Calculated properties

| Compound | Space group | Case | Theory | Ionization potential [eV] |
|---|---|---|---|---|
| InAl2B2As5 | Cm | (010) surface, 5.6 Å film | HISS | 5.73 |